Simulation summary

[HSE06+D3] CSe [Pnma], at 1 GPa: calculated Eg (direct) = 3.596 eV
[PET-OMAD-S (machine-learned potential)] AlGa₂PN₂ [Imm2]: minimum optical phonon frequency ω_min at the Γ point (imaginary modes negative) = 131.2 cm⁻¹